(110)-oriented MgY2 surface in P4/mmm, 5.2-Å-thick slab / PET-MAD-S 1.6 (machine-learned potential) / specific surface energy: 0.9 J/m^2
La6Sn2Te3S in P-1 / PBEsol / near-Fermi-level density of states (DOS, window half-width ≈ 0.4 eV): 0.457 states/eV per atom
AuCu4 in I4/mmm, (110) surface, 7.7 Å film / HSE12s / near-Fermi-level density of states (DOS, window half-width ≈ 0.2 eV): 0.228 states/eV per atom
Ti3Ni, (001)-oriented slab, ~8 Å thick, outermost Ni replaced by Cu / HISS / near-Fermi-level density of states (DOS, window half-width ≈ 0.2 eV): 0.768 states/eV per atom